Q: What does HISS give for V_S + N near the interface of amorphous HfO2 on single-layer MoS2 (1.5 Å into the monolayer MoS2 from interface 1) (remark: one site in one model; shallow levels aren't counted)?
A: The lowest-energy charge state when the Fermi level lies at the monolayer MoS2 valence-band edge is 1 e and the stable charge state with the Fermi level at the conduction band minimum of monolayer MoS2 is -1 e.